First-principles data

When substitutional iridium on the ruthenium site (IrRu) in RuKO3 (R-3m) (1-in-8 replacement) is calculated with r2SCAN (remark: doubtful), the energy of substitution is 1.48 eV. We ran r2SCAN+rVV10+SOC on Sn substituting for Sb (site 2 of 2) in GaAl3P2Sb2 (Cm) (1 in 12) (remark: doubtful) and found that its energy of substitution is 1.07 eV. When substitutional tellurium on the bromine site (TeBr) (2-fold site) in KBr3 (R-3m) (1-in-24 replacement) is calculated with PBEsol, the energy of substitution is 1.27 eV. When substitutional hafnium on the titanium site (HfTi) (3-fold site) in ZnTi3C2 (P63/mmc) (1-in-24 replacement) is calculated with HSE06, the energy of substitution is 0.29 eV. When substitutional cobalt on the nickel site (CoNi) in Zn3Ni2Ti2 (R-3m) (1-in-8 replacement) is calculated with PBEsol, the energy of substitution is 0.08 eV. We ran r2SCAN on Se substituting for O (site 1 of 3) in Sr2SnO4 (P42/ncm) (1 in 16) and found that its energy of substitution is 5.15 eV. When substitutional silicon on the phosphorus site (SiP) (next to 2 Al and 2 B) in Al3GaB2P6 (C2) (1-in-18 replacement) is calculated with SevenNet-l3i5 (machine-learned potential), the energy of substitution is 1.09 eV. We ran vdW-DF2 on substitutional arsenic on the tellurium site (AsTe) in CdCu2SiS2Te2 (C2) (1-in-8 replacement) (remark: doubtful: it includes the strain energy of another functional's geometry) and found that its energy of substitution is 0.60 eV. We ran r2SCAN+SOC on Al substituting for Zn in Y2Ni3ZnGe4 (P-4m2) (1 in 4) (remark: doubtful: it includes the strain energy of another functional's geometry) and found that its energy of substitution is -0.27 eV. When substitutional sulfur on the oxygen site (SO) (6-fold site) in Ga2Ca2O5 (Ima2) (1-in-20 replacement) is calculated with HSE06, the energy of substitution is 3.89 eV. We ran PBEsol on substitutional antimony on the gold site (SbAu) in Au2Nb (P6/mmm) (1-in-18 replacement) (remark: doubtful) and found that its energy of substitution is 1.62 eV. When V substituting for Ge in Hf5Ge3 (P63/mcm) (1 in 12) is calculated with PBEsol (remark: doubtful), the energy of substitution is 2.68 eV. We ran r2SCAN on substitutional cadmium on the zinc site (CdZn) (next to 6 Cu and 6 Zn) in Zn5Cu4 (I4/mmm) (1-in-15 replacement) and found that its energy of substitution is 0.62 eV. We ran PBEsol on substitutional nickel on the zinc site (NiZn) (next to 4 Au and 4 Zn) in Zn2AuZr (F-43m) (1-in-16 replacement) and found that its energy of substitution is -0.21 eV. When B substituting for Ge in orthorhombic ZnGeN2 (Pna21) (1 in 8) is calculated with PBEsol, the energy of substitution is 0.88 eV. We ran MS-PBEl on substitutional copper on the gallium site (CuGa) in GaY2Si2 (P4/mbm) (1-in-6 replacement) (remark: doubtful: it includes the strain energy of another functional's geometry) and found that its energy of substitution is 0.17 eV.